[HSE06+rVV10 on r2SCAN+rVV10 geometries] one Pd atom on free-standing monolayer 1H-MoSe2 with two neighbouring empty Se columns (remark: not checked against measurements; leaving the opening costs more): out-of-plane migration barrier through the layer, starting at the deepest site = 0.14 eV
[RPBE on r2SCAN+rVV10 geometries] Sc adatom on free-standing 1L 1H-MoTe2 with one V_Mo point defect (remark: not checked against measurements; leaving the opening costs more): out-of-plane migration barrier through the layer, starting at the deepest site = 4.34 eV
[rev-vdW-DF2 on r2SCAN+rVV10 geometries] lone tantalum (Ta) atom on free-standing pristine monolayer 1H-MoS2, lattice stretched 2% in both in-plane directions (remark: not checked against measurements; a lower state that displaces an atom of the sheet isn't counted): out-of-plane migration barrier through the layer, starting at the deepest site = 1.73 eV
[rev-vdW-DF2 on r2SCAN+rVV10 geometries] lone hafnium atom on a free-standing one-layer h-BN membrane with a 21.8° pentagon/heptagon tilt grain boundary of the N-N bonded type (remark: not checked against measurements; the highest hop lies on one face, not in the crossing; assumes that the spin changes freely): out-of-plane migration barrier through the layer, starting at the deepest site = 4.13 eV
[r2SCAN+rVV10] one Ga atom on free-standing monolayer 1H-MoTe2 with two Te vacancies, one in each face and as close as they can be (remark: not checked against measurements; leaving the opening costs more; at its deepest site the atom has taken the place of one Mo, which it pushed off): out-of-plane migration barrier through the layer, starting at the deepest site = 0.90 eV
[rev-vdW-DF2 on r2SCAN+rVV10 geometries] lone Sr atom on a substrate-free pristine 1H-MoS2 single layer (remark: not checked against measurements; assumes that the spin changes freely): out-of-plane migration barrier through the layer, starting at the deepest site = 7.56 eV